r2SCAN+D3(BJ) run on PF3 (Ama2), at 8 GPa (remark: doubtful) finished: mean electron effective mass = 2.09 electron masses
r2SCAN+D3(BJ) run on C10H14O4Pt (P-1) (remark: doubtful) finished: mean electron effective mass = 2.67 electron masses
rVV10 run on C4H12Br6O4Ta2 (P-1), 1.5 GPa (remark: doubtful) finished: mean electron effective mass = 4.05 electron masses
HSE06 run on LiTaO3 (Pnma), at 3 GPa finished: mean electron effective mass = 0.99 electron masses